Simulation summary

YCuSi [P63/mmc] was studied in r²SCAN, where its r2SCAN square-wire resistivity ρ (w = 8 nm, T = 300 K) equals 66.6 μΩ-cm.